First-principles data

r²SCAN predicts that monoclinic Mn2Al2Ge in No. 12 has a V/N of 15.5 Å^3/atom.
PBEsol predicts that a (0001)-oriented surface of trigonal Hf6CN2 in No. 162 has a work function of 4.66 eV.
r²SCAN+rVV10 predicts that CdI2-type ZrTe2 has a V/N of 31.1 Å^3/atom.
r²SCAN gives cubic HeCa16 in No. 229 (spin-restricted) a ΔH_f of 0.07 eV/atom.
RPBE gives a (010)-oriented surface of orthorhombic FeB in No. 63 (slab: large) a RPBE adsorption energy of O of -0.013 eV.
r²SCAN predicts that cubic Sc31IrAg32 in No. 229 has a net magnetic moment μ of 0.00 Bohr magnetons per atom.
r²SCAN gives trigonal Sr2RhC2 in No. 164 a V/N of 21.0 Å^3/atom.
r²SCAN+rVV10 gives In(IO3)2(OH)·H2O in P-1 a ΔH_f of -0.87 eV/atom.
RPBE predicts that triclinic In5SnSb3Te in No. 1 (remark: relaxed again to a volume 10% larger than its try's) has a RPBE adsorption energy of C of 4.43 eV.
r²SCAN predicts that monoclinic LiSr2Ge2 in No. 12 has an incompressibility of 37 GPa.
r²SCAN gives hexagonal Ti6ZnSb in No. 187 (spin-restricted) a theoretical energy gap of 0.00 eV.
r²SCAN+rVV10 gives a (010)-oriented surface of orthorhombic VSe5 in No. 63 a specific surface energy of 0.15 J m-2.